Task: estimate the ωB97M-V//ωB97X-D3(BJ) result for gaseous HfF4(PMe3) (name: tetrafluoro(trimethylphosphine)hafnium) (remark: not checked against measurements; the ion is at best metastable; a dipole-bound anion wouldn't show in this basis).
Answer: EA (adiabatic) -0.21 eV

Task: estimate the ωB97M-V//ωB97X-D3(BJ) result for gaseous SeOF (name: fluorooxoselenium).
Answer: EA (adiabatic) 1.76 eV

Q: What does r2SCAN-D4//ωB97X-D3(BJ) give for gaseous GaH2(NEt2) (name: (diethylamido)dihydridogallium) (remark: not checked against measurements; the ion is at best metastable)?
A: The EA (adiabatic) is 0.12 eV and the VDE (anion) is 0.86 eV.

Task: estimate the ωB97M-V//ωB97X-D3(BJ) result for gaseous Ta(iPr)Cl3 (name: trichloro(isopropyl)tantalum) (remark: not checked against measurements).
Answer: EA (adiabatic) 1.45 eV

Q: What does B2GP-PLYP-D3(BJ)//ωB97X-D3(BJ) give for gaseous Mo(NH3) (name: amminemolybdenum) (remark: not checked against measurements; a ground state's spin is unsure; spin-contaminated; the ion is at best metastable)?
A: The EA (adiabatic) is 0.29 eV.

Q: What does ωB97M-V//ωB97X-D3(BJ) give for gaseous CH3CH(CH)CH3 (remark: not checked against measurements)?
A: The EA (adiabatic) is 0.63 eV.

Q: What does ωB97M-V//ωB97X-D3(BJ) give for gaseous BMe(SMe) (name: (methanethiolato)(methyl)boron) (remark: not checked against measurements)?
A: The EA (adiabatic) is 0.52 eV.

Q: What does CCSD(T)//ωB97X-D3(BJ) give for gaseous Rh(N2) (name: (dinitrogen)rhodium) (remark: not checked against measurements; a large triples correction)?
A: The EA (adiabatic) is 1.13 eV.

Task: estimate the B2GP-PLYP-D3(BJ)//ωB97X-D3(BJ) result for gaseous Y(EtCp) (name: (ethylcyclopentadienyl)yttrium) (remark: not checked against measurements; a ground state's spin is unsure; spin-contaminated).
Answer: EA (adiabatic) 0.28 eV

Task: estimate the r2SCAN-D4//ωB97X-D3(BJ) result for gaseous GaMe2Et (name: ethyldimethylgallium) (remark: not checked against measurements; the ion is at best metastable).
Answer: EA (adiabatic) -0.02 eV and VDE (anion) 0.74 eV

Task: estimate the r2SCAN-D4//ωB97X-D3(BJ) result for gaseous Hacac (name: acetylacetone (enol)) (remark: this method's mean absolute error is over its lab check's limit; more diffuse functions might bind the anion more; the ion is at best metastable; a dipole-bound anion wouldn't show in this basis).
Answer: EA (adiabatic) 0.00 eV

Q: What does ωB97M-V//ωB97X-D3(BJ) give for gaseous Ni(CO)(py) (name: carbonyl(pyridine)nickel) (remark: not checked against measurements)?
A: The EA (adiabatic) is 0.56 eV.

Task: estimate the B2GP-PLYP-D3(BJ)//ωB97X-D3(BJ) result for gaseous HfPh(OMe)3 (name: trimethoxo(phenyl)hafnium) (remark: not checked against measurements; the ion is at best metastable).
Answer: EA (adiabatic) -0.47 eV and VDE (anion) 0.69 eV

Q: What does PBE0-D3(BJ)//ωB97X-D3(BJ) give for gaseous BCl2(OiPr) (name: dichloro(isopropoxy)borane) (remark: not checked against measurements; the ion is at best metastable; a dipole-bound anion wouldn't show in this basis)?
A: The EA (adiabatic) is -0.22 eV.

Q: What does r2SCAN-D4//ωB97X-D3(BJ) give for gaseous CuCl(PMe3) (name: chloro(trimethylphosphine)copper) (remark: not checked against measurements; the ion is at best metastable; a dipole-bound anion wouldn't show in this basis)?
A: The EA (adiabatic) is -0.49 eV.

Q: What does r2SCAN-D4//ωB97X-D3(BJ) give for gaseous Co(CO)2(NO)(NCMe) (name: (acetonitrile)dicarbonyl(nitrosyl)cobalt) (remark: not checked against measurements; the ion is at best metastable)?
A: The EA (adiabatic) is 0.59 eV and the VDE (anion) is 1.20 eV.

Task: estimate the B2GP-PLYP-D3(BJ)//ωB97X-D3(BJ) result for gaseous Ir(PH3) (name: (phosphine)iridium) (remark: not checked against measurements; a ground state's spin is unsure).
Answer: EA (adiabatic) 0.63 eV and VDE (anion) 0.70 eV

Task: estimate the ωB97M-V//ωB97X-D3(BJ) result for gaseous CH3CH2CH (remark: not checked against measurements; a ground state's spin is unsure).
Answer: EA (adiabatic) 0.54 eV

Q: What does ωB97M-V//ωB97X-D3(BJ) give for gaseous In(C5Me5) (name: (pentamethylcyclopentadienyl)indium) (remark: not checked against measurements; the ion is at best metastable)?
A: The EA (adiabatic) is -0.29 eV and the VDE (anion) is 0.20 eV.

Q: What does ωB97M-V//ωB97X-D3(BJ) give for gaseous WClBr (name: bromochlorotungsten) (remark: not checked against measurements; a ground state's spin is unsure; the ion may have a lower form)?
A: The EA (adiabatic) is 1.88 eV and the VDE (anion) is 2.15 eV.

Q: What does B2GP-PLYP-D3(BJ)//ωB97X-D3(BJ) give for gaseous Mo(O)H2 (name: dihydridooxomolybdenum) (remark: not checked against measurements; a ground state's spin is unsure)?
A: The EA (adiabatic) is 1.31 eV and the VDE (anion) is 1.31 eV.

Q: What does ωB97M-V//ωB97X-D3(BJ) give for gaseous Mg(OiPr) (name: isopropoxomagnesium) (remark: not checked against measurements)?
A: The EA (adiabatic) is 1.30 eV.

Q: What does B2GP-PLYP-D3(BJ)//ωB97X-D3(BJ) give for gaseous TeOF2 (name: difluorooxotellurium)?
A: The EA (adiabatic) is 2.06 eV.

Task: estimate the ωB97M-V//ωB97X-D3(BJ) result for gaseous Ir(NMe3) (name: (trimethylamine)iridium) (remark: not checked against measurements).
Answer: EA_ad (anion is a loosely bound fragment complex) 0.43 eV

Task: estimate the ωB97M-V//ωB97X-D3(BJ) result for gaseous SiH2(PMe3) (name: dihydrido(trimethylphosphine)silicon) (remark: not checked against measurements; the ion is at best metastable; a dipole-bound anion wouldn't show in this basis).
Answer: EA_ad (anion is a loosely bound fragment complex) -0.38 eV

Task: estimate the B2GP-PLYP-D3(BJ)//ωB97X-D3(BJ) result for gaseous Ta(O)H2 (name: dihydridooxotantalum) (remark: not checked against measurements; a ground state's spin is unsure).
Answer: EA (adiabatic) 1.20 eV and VDE (anion) 1.38 eV

Q: What does ωB97M-V//ωB97X-D3(BJ) give for gaseous Ta(iPr)F3 (name: trifluoro(isopropyl)tantalum) (remark: not checked against measurements)?
A: The adiabatic electron affinity (rearranged anion) is 1.19 eV.

Task: estimate the ωB97M-V//ωB97X-D3(BJ) result for gaseous TeO2 (name: tellurium dioxide).
Answer: EA (adiabatic) 2.31 eV

Q: What does r2SCAN-D4//ωB97X-D3(BJ) give for gaseous Ru(C6H6)(C4H6) (name: (benzene)(butadiene)ruthenium) (remark: not checked against measurements; the ion is at best metastable)?
A: The EA (adiabatic) is -0.42 eV and the VDE (anion) is 0.32 eV.

Q: What does PBE0-D3(BJ)//ωB97X-D3(BJ) give for gaseous BMeCl2 (name: dichloro(methyl)borane) (remark: not checked against measurements; the ion is at best metastable)?
A: The EA (adiabatic) is 0.12 eV and the VDE (anion) is 1.23 eV.

Q: What does ωB97M-V//ωB97X-D3(BJ) give for gaseous SbH(iPr) (name: hydrido(isopropyl)antimony) (remark: not checked against measurements)?
A: The EA (adiabatic) is 1.18 eV.

Q: What does r2SCAN-D4//ωB97X-D3(BJ) give for gaseous Zr(OtBu)4 (name: tetrakis(tert-butoxo)zirconium) (remark: not checked against measurements; the ion is at best metastable)?
A: The EA (adiabatic) is -0.32 eV and the VDE (anion) is 1.29 eV.